Calculated properties

## Au<sub>3</sub>PtCa<sub>4</sub> [Pmm2]
r²SCAN results
remark: metallic, and in good metals electrons carry most of the heat
Pugh's ductility index (B/G): 2.39
speed of sound (longitudinal): 3.33 km s⁻¹
shear-wave speed c<sub>s</sub>: 1.73 km s⁻¹
mean sound velocity v<sub>m</sub>: 1.93 km s⁻¹
Debye characteristic temperature: 198 K
amorphous limit of the lattice thermal conductivity: 0.45 W/(m·K)

## Li2MnBr4 [Cmmm]
r2SCAN+U results
Pugh's ductility index (B/G): 1.65
speed of sound (longitudinal): 3.25 km s⁻¹
shear-wave speed c<sub>s</sub>: 1.88 km s⁻¹
mean sound velocity v<sub>m</sub>: 2.09 km s⁻¹
Debye characteristic temperature: 215 K
amorphous limit of the lattice thermal conductivity: 0.47 W/(m·K)

## Cu<sub>7</sub>Y<sub>4</sub>O<sub>16</sub> [P-1]
r²SCAN results
Pugh's ductility index (B/G): 2.39
speed of sound (longitudinal): 6.34 km s⁻¹
shear-wave speed c<sub>s</sub>: 3.28 km s⁻¹
mean sound velocity v<sub>m</sub>: 3.68 km s⁻¹
Debye characteristic temperature: 491 K
amorphous limit of the lattice thermal conductivity: 1.4 W/(m·K)

## AgYCaSe<sub>3</sub> [P2<sub>1</sub>/m]
r2SCAN+rVV10 results
Pugh's ductility index (B/G): 2.44
speed of sound (longitudinal): 3.91 km s⁻¹
shear-wave speed c<sub>s</sub>: 2.01 km s⁻¹
mean sound velocity v<sub>m</sub>: 2.25 km s⁻¹
Debye characteristic temperature: 231 K
amorphous limit of the lattice thermal conductivity: 0.52 W/(m·K)

## Pd<sub>8</sub>YCa<sub>3</sub> [R3m]
r²SCAN results
remark: metallic, and in good metals electrons carry most of the heat
Pugh's ductility index (B/G): 2.78
speed of sound (longitudinal): 4.57 km s⁻¹
shear-wave speed c<sub>s</sub>: 2.25 km s⁻¹
mean sound velocity v<sub>m</sub>: 2.53 km s⁻¹
Debye characteristic temperature: 283 K
amorphous limit of the lattice thermal conductivity: 0.71 W/(m·K)

## AuSb [Fm-3m]
r²SCAN results
remark: metallic, and in good metals electrons carry most of the heat
Pugh's ductility index (B/G): 3.98
speed of sound (longitudinal): 3.31 km s⁻¹
shear-wave speed c<sub>s</sub>: 1.44 km s⁻¹
mean sound velocity v<sub>m</sub>: 1.62 km s⁻¹
Debye characteristic temperature: 169 K
amorphous limit of the lattice thermal conductivity: 0.42 W/(m·K)

## BaGa4Te7 [Pmn21]
r2SCAN+rVV10 results
Pugh's ductility index (B/G): 1.95
speed of sound (longitudinal): 2.70 km s⁻¹
shear-wave speed c<sub>s</sub>: 1.49 km s⁻¹
mean sound velocity v<sub>m</sub>: 1.66 km s⁻¹
Debye characteristic temperature: 154 K
amorphous limit of the lattice thermal conductivity: 0.31 W/(m·K)

## C<sub>9</sub>H<sub>12</sub>BIO<sub>5</sub> [P-1]
r2SCAN+rVV10 results
Pugh's ductility index (B/G): 2.33
speed of sound (longitudinal): 3.42 km s⁻¹
shear-wave speed c<sub>s</sub>: 1.79 km s⁻¹
mean sound velocity v<sub>m</sub>: 2.00 km s⁻¹
Debye characteristic temperature: 278 K
amorphous limit of the lattice thermal conductivity: 0.85 W/(m·K)

## C<sub>12</sub>H<sub>24</sub>Cl<sub>2</sub>CuMn<sub>2</sub>N<sub>4</sub>O<sub>8</sub> [P-1]
r2SCAN+rVV10 results
Pugh's ductility index (B/G): 2.02
speed of sound (longitudinal): 4.03 km s⁻¹
shear-wave speed c<sub>s</sub>: 2.20 km s⁻¹
mean sound velocity v<sub>m</sub>: 2.45 km s⁻¹
Debye characteristic temperature: 345 K
amorphous limit of the lattice thermal conductivity: 1.0 W/(m·K)

## Y5Co2Al [I4/mcm]
r²SCAN results
remark: metallic, and in good metals electrons carry most of the heat
Pugh's ductility index (B/G): 2.40
speed of sound (longitudinal): 4.22 km s⁻¹
shear-wave speed c<sub>s</sub>: 2.18 km s⁻¹
mean sound velocity v<sub>m</sub>: 2.45 km s⁻¹
Debye characteristic temperature: 250 K
amorphous limit of the lattice thermal conductivity: 0.56 W/(m·K)

## Ti<sub>2</sub>SeS<sub>3</sub> [R-3m]
r2SCAN+rVV10 results
Pugh's ductility index (B/G): 1.95
speed of sound (longitudinal): 4.21 km s⁻¹
shear-wave speed c<sub>s</sub>: 2.32 km s⁻¹
mean sound velocity v<sub>m</sub>: 2.59 km s⁻¹
Debye characteristic temperature: 281 K
amorphous limit of the lattice thermal conductivity: 0.65 W/(m·K)

## PbSrSiO<sub>4</sub> [P2<sub>1</sub>2<sub>1</sub>2<sub>1</sub>]
r²SCAN results
Pugh's ductility index (B/G): 1.62
speed of sound (longitudinal): 4.58 km s⁻¹
shear-wave speed c<sub>s</sub>: 2.67 km s⁻¹
mean sound velocity v<sub>m</sub>: 2.96 km s⁻¹
Debye characteristic temperature: 360 K
amorphous limit of the lattice thermal conductivity: 0.92 W/(m·K)